Computed values

| compound | symmetry | system | theory | result |
|---|---|---|---|---|
| Ga₅Al₃GeO₁₄ | Cm | - | r2SCAN | high-frequency dielectric constant ε∞ (r2SCAN) 3.42 |
| double perovskite La₂MgSnO₆ | - | - | r2SCAN+rVV10 | ρ 6.68 g/cc; energy relative to the most stable decomposition products -21 meV atom⁻¹; cohesive energy 6.21 eV per atom |
| La₂HfN₂S₂ | I4₁/acd | face: (0 0 1) | r2SCAN | surface energy weighted by Wulff facet area fractions 0.60 J/m^2; percentage of total facet area from the dominant form in the equilibrium morphology 60 %; flatness of the equilibrium crystal habit 2.76; elongation of the equilibrium crystal shape 1; ECS sphericity 0.74; formation energy of a 5 nm nanoparticle -2.087 eV per atom |
| Sr₃Al(BO₃)₃ | R3̄ | - | r2SCAN | total magnetic moment per atom 0.00 μ_B/atom |